DFT results

| Formula | System | Functional | Remark | C_Q (e²qQ/h) of ¹⁷O [MHz] | EFG tensor asymmetry |
|---|---|---|---|---|---|
| amorphous InGaZnO4 | O atom (bonded to 3 In and 1 Zn at 2.02 to 2.30 Å), defect-free, quenched sample 3 | DFT (r2SCAN) | such values missed their lab check; a learned potential made the glass | 2.27 | 0.89 |